Simulation summary

With HSE06 on r2SCAN geometries, we obtain for an O atom (bonded to 1 In, 1 Ga and 1 Zn at 1.81 to 2.07 Å) in InGaZnO<sub>4</sub> in a low-density amorphous state at 5.24 g/cm³ (defect-free, quenched sample 1) (remark: such values missed their lab check; a learned potential made the glass) a ¹⁷O quadrupole coupling C_Q (eQV_zz/h) of 4.90 MHz.